Q: What does r2SCAN+D3(BJ) give for K2LaYO4 [P2/m]?
A: The hole mass (harmonic mean over directions) is 1.199 m_e.

Task: estimate the DFT-PBEsol result for CdIn2SeTe3 [P1].
Answer: formation energy -0.37 eV per atom

Q: What does rSCAN give for L12 Ir3V (+3% uniaxial strain parallel to [001])?
A: The calculated band gap is 0.00 eV.

Task: estimate the PET-OMat-S (machine-learned potential) result for Al2In2P3Sb [R3m] (biaxial ε∥ = +2%, (11-20) plane).
Answer: energy relative to the unstrained cell 7.412 meV/atom and mean in-plane stress, positive in tension 2.285 GPa

Task: estimate the DFT-r2SCAN result for AsF5K2O [I4mm].
Answer: volume 15.4 Å³ per atom

Q: What does PET-OMAD-S (machine-learned potential) give for ZrSiC2 [P3m1] (-1.2% biaxial strain in the (0001) plane)?
A: The volume is 13.1 Å³ per atom.

Q: What does DFT-PBEsol give for BNaO4Ti [I-4] (remark: doubtful)?
A: The hole mass (harmonic mean over directions) is 3.354 m_e.

Q: What does DFT-r2SCAN give for Ba2CaPbTe4 [P2/m]?
A: The static dielectric constant is 18.5.

Task: estimate the SevenNet-0 (machine-learned potential) result for HfCuZn6 [P4/mmm] (remark: doubtful: it relaxed to a cell whose proportions differ from the given one's by over 8%).
Answer: volume 15.3 Å³ per atom

Q: What does rev-vdW-DF2 give for wurtzite indium antimonide [P63mc] (sheared by +5.4% between the [1-100] and [0001] axes)?
A: The energy relative to the unstrained cell is 4.797 meV/atom and the shear stress is 0.779 GPa.

Task: estimate the DFT-HSE06 result for Al2N2RuTi3 [P3m1].
Answer: calculated band gap 0.00 eV

Q: What does mBEEF give for K2Cd2SSe2 [C2/m]?
A: The volume is 30.6 Å³ per atom.